Simulation summary

DFT (r2SCAN) predicts that Ti3Ir in Immm has a formation energy of -0.62 eV/atom.
r²SCAN+rVV10 gives the (100) surface of Fr2AgAuCl6 in I4/mmm (10.9 Å film) a theoretical minimum direct band gap of 1.426 eV.
DFT (r2SCAN) predicts that the (100) surface of YCo2Si2 in I4/mmm (5.7 Å film) (remark: doubtful) has a density of states within about 0.2 eV of the Fermi energy of 0.745 states/eV per atom.
hybrid DFT (HSE06) predicts that Ti incorporated on the vanadium sublattice (Ti_V) (13-fold site) in a sheet of V3S2 (6.67% Ti) (remark: doubtful) has a work function φ of 4.23 eV.
DFT (r2SCAN) gives Al incorporated on the Si sublattice (AlSi) (6-fold site) in Ni3Si4 in R-3m (1 in 16) a density of states within about 0.4 eV of the Fermi energy of 0.304 states/eV per atom.
DFT (LDA) predicts that the (110) facet of B19 MoPt (8.1 Å film) has a density of states within about 0.2 eV of the Fermi energy of 0.978 states/eV per atom.
DFT (r2SCAN) gives Hg incorporated on the Al sublattice (HgAl) (next to 3 Al and 8 Cu) in eta2-AlCu (20% Hg) an a-axis length of 12.29 Å, a cell length b of 4.149 Å, a lattice constant c of 6.918 Å, a doped-site bond distance d_avg, averaged over the 11 nearest neighbours of 2.776 Å and a ΔV_atom/V_atom of 5.071 %.
DFT (r2SCAN) predicts that the (100) facet of Sr2Pt2In in C2/c (9.9 Å film) has a work function φ of 2.76 eV.